DFT results

CHC(O)O/Ru(10-11); rev-vdW-DF2; shortest bond from adsorbate C to surface Ru 2.08 Å; shortest bond from adsorbate O to surface Ru 2.07 Å; C-H bond length within the adsorbate 1.10 Å; C-C bond length within the adsorbate 1.47 Å; longest C-O bond length within the adsorbate 1.42 Å